- low-density non-crystalline InGaZnO4 (mass density 4.75 g/cm³), Zn atom (bonded to 3 O; 3.21 Å from the defect) at an O vacancy (charge 0; the missing O was bonded to 1 In and 2 Ga; nearest metals Ga at 1.5 Å, In at 1.9 Å, Ga at 2.7 Å, Zn at 3.2 Å and Zn at 3.3 Å): r2SCAN (remark: such values missed their lab check; a learned potential made the glass) ⁶⁷Zn C_Q 51.9 MHz, asymmetry parameter of the nuclear quadrupole interaction 0.39